Calculated properties

| Compound | Case | Theory | Remark | Transition level above valence band of 3C-SiC (+1/0) [eV] |
|---|---|---|---|---|
| Si dangling bond with one O and two C back-bonds close to the interface between a SiO₂ overlayer and 3C-SiC(001) | 0.8 Å into the 3C-SiC from interface 1 | TASK | one site in one model; the same calculation in HSE06 failed its lab check | 1.53 |